Computed values

[r2SCAN+SOC] CaYZn₂Ga₄ (space group No. 38), cell parameters taken from CaYAu₂Ga₄: DOS within ~0.2 eV of E_F = 0.325 states/eV per atom